DFT results

Within AK13, Cd2Mn2SSe3 in P1 (-1.2% uniaxial strain along [001]) is found to have a mean electron effective mass of 0.41 m_e.
Within LDA, Mn2GeCl6 in C2/m, no. 12 is found to have a net magnetic moment of 1.11 μB/atom.
Al2Zn3O6 in R3m, no. 160 was studied in LDA, where its mean electron effective mass equals 0.29 m_e.
Al3Zr2 in Fdd2, no. 43 was studied in MS-B86bl, where its reflectance at 589 nm equals 51.13 %, its refractive index at 589 nm equals 3.384, its extinction coefficient at 589 nm equals 2.912, its refractive index at 193 nm equals 1.512 and its extinction coefficient at 193 nm equals 2.756.